DFT results

PBE0-D3(BJ)/SMD//B3LYP-D4 predicts that the wet-chemical oxidation of the Si-C bond in a SiOCH low-k dielectric (Si(OSiH3)2(OH)-CH3 cluster) by aqueous H2O2 (stepwise oxidative pathway, 1 M etchant, 3 added explicit waters) (remark: this method missed its lab check; in ωB97M-V/SMD it lies below a neighboring minimum, so is no barrier from that side) has a Gibbs energy change at 25 °C on going from the separated reactants to transition state 1 (Si-O formation accompanied by 2 H transfers) of 94.5 kJ/mol.
ωB97M-V/C-PCM//B3LYP-D4 predicts that the aqueous cleavage of the Ge-O bond of Ge(OH)F2-OSiH3 (a cluster model of SiGe's oxide) by water (3 further explicit waters, in pure water, associative path) (remark: this method missed its lab check; no saddle was found, so a constrained structure stands in for it; in ωB97M-V/SMD it lies below a neighboring minimum, so is no barrier from that side) has a ΔG of TS1 for Ge-O bond formation at 25 °C with respect to the separate reactants of 14.5 kJ/mol.
ωB97M-V/SMD//B3LYP-D4 gives the OH⁻-induced splitting of the Si–N bond of the water-solvated silicon nitride cluster Si(NH2)3-NH2 (1 explicit waters beyond the reactants, c(etchant) = 1 mol/L, associative) (remark: this method missed its lab check; with so few waters the separated reactants lie too high, so the etchant seems too reactive) a ΔG of TS1 for Si-O bond formation at 25 °C with respect to the separate reactants of 61.7 kJ/mol, a relative free energy ΔG of the adduct IM1 at 25 °C (separated reactants taken as zero) of 33.6 kJ/mol, a ΔG of the second intermediate vs. separated reactants (adduct, 25 °C) of 22.3 kJ/mol, a G(INT3, adduct) − G(separated reactants) at 25 °C of 18.9 kJ/mol, a TS3 free energy vs. free reactants (Si-N bond rupture, 25 °C) of 29.1 kJ/mol and a ΔG of the product complex vs. separated reactants (25 °C) of -32.9 kJ/mol.
r2SCAN-D4/SMD//B3LYP-D4 predicts that the aqueous cleavage of the Si-O bond of Si(C(CH3)3)(OH)2-OSiH3 (a cluster model of a low-k film or a silane's monolayer) by water (helped by H3PO4) (3 additional explicit water molecules, 1 M etchant, associative mechanism) (remark: this method missed its lab check; in ωB97M-V/SMD it lies below a neighboring minimum, so is no barrier from that side) has a Gibbs energy change at 25 °C on going from the separated reactants to transition state 1 (Si-O formation accompanied by 2 H transfers) of 100.0 kJ/mol.
PBE0-D3(BJ)/SMD//B3LYP-D4 gives Si-N bond breaking by aqueous NH4⁺/HF2⁻ etchant in the Si nitride model cluster Si(NH2)2F-NHSiH3 (reactants plus 3 explicit H2O, preformed etchant complex conc. 1 M, associative mechanism) (remark: this method missed its lab check; in ωB97M-V/SMD it lies below a neighboring minimum, so is no barrier from that side) a ΔG of TS1 for Si-F bond formation at 25 °C with respect to the separate reactants of 25.7 kJ/mol.
PBE0-D3(BJ)/SMD//B3LYP-D4 gives H3PO4-mediated hydrolysis of the Si-O bond in the Si(CH2OH)(OH)2-OSiH3 cluster (low-k film or silane monolayer model) in aqueous solution (3 additional explicit water molecules, 1 M etchant, associative mechanism) (remark: this method missed its lab check; in ωB97M-V/SMD it lies below a neighboring minimum, so is no barrier from that side; a structure keeps a stray imaginary mode) a free energy of TS1 (Si–O formation with H transfer) relative to the isolated reactants at 25 °C of 59.5 kJ/mol.
r2SCAN-D4/SMD//B3LYP-D4 gives the aqueous cleavage of the In-O bond of In(OH)2(H2O)-OZn(OH)(H2O)2 (a cluster model of an oxide of In, Ga, Zn or Sn, such as IGZO or ITO) by F⁻ (1 M etchant, 3 more waters treated explicitly, bond from the metal to the incoming group forms first) (remark: this method missed its lab check; includes the metal's uptake of water; the metal may hold too few waters; forms with a further bridge, which can be much lower, were left out) a ΔG of TS1 for In-F bond formation at 25 °C with respect to the separate reactants of 5.2 kJ/mol, a relative free energy ΔG of IM1 at 25 °C (bond still intact, new ligand other than water at the metal centre, separated reactants taken as zero) of -26.1 kJ/mol, a ΔG‡ of TS2 (2 H transfers) measured from the separated reactants at 25 °C of -4.8 kJ/mol, a ΔG of the second intermediate vs. separated reactants (bond intact, new ligand other than H2O on the metal, 25 °C) of -1.5 kJ/mol and a TS3 free energy vs. free reactants (In-O bond rupture, 25 °C) of 6.3 kJ/mol.
LC-ωPBE-D3(BJ)/SMD//B3LYP-D4 predicts that cleavage of the Si-H bond of SiH-H by NH2O⁻ in aqueous solution, at an edge of a ten-atom cage cut from bulk Si and H-terminated to mimic a (100) face (3 additional explicit water molecules, 1 M etchant, associative mechanism) (remark: this method missed its lab check; in ωB97M-V/SMD it lies below a neighboring minimum, so is no barrier from that side) has a ΔG of TS1 for Si-O bond formation at 25 °C with respect to the separate reactants of 29.5 kJ/mol.